Simulation summary

| Crystal | Symmetry | System | Method | Remark | Substitution energy E_sub [eV] |
|---|---|---|---|---|---|
| Cu3NbS3Se | R3m, #160 | magnesium-on-copper substitution, substitution level 1/12 | WC | doubtful: it includes the strain energy of another functional's geometry | -0.17 |
| TiPtS3Se | P3m1, #156 | phosphorus-on-sulfur substitution (site 3 of 3), substitution level 1/12 | rVV10 | - | 1.79 |
| Ga5AlP2Sb4 | P3m1, #156 | indium-on-aluminum substitution, substitution level 1/4 | r²SCAN+rVV10 | doubtful: it includes the strain energy of another functional's geometry | 0.37 |
| monocalcium aluminate | P2_1/m, #11 | mercury-on-aluminum substitution (site 2 of 2), substitution level 1/16 | MACE-MPA-0 (machine-learned potential) | - | 9.61 |